O vacancy near the SiO2/Al0.25Ga0.75N interface, polar faces of Al0.25Ga0.75N, 5.9 Å into the amorphous SiO2 from interface 1, the metal face, (0001), of Al0.25Ga0.75N against SiO2, total charge 0, reaction: among the atoms of Si-Si + H2, a step that breaks H-H and forms Si-H and Si-H
functional: HSE06 hybrid DFT
remark: one path at one site in one model; may include a change elsewhere in the stack; not checked against measurements
FS energy referenced to the separated reactants, neutral site and gas-phase H2: -2.75 eV

missing O atom near the interface of a SiO2 film on GaN(1-100), 0.7 Å into the amorphous SiO2 from interface 1, total charge 0, reaction: the O vacancy + H2 → 2 H on its cations
functional: RPBE
remark: one path at one site in one model; an end point may not be fully relaxed; the path dips below its end; the end differs between HSE06 and r2SCAN; not checked against measurements
FS energy referenced to the separated reactants, neutral site and gas-phase H2: 1.71 eV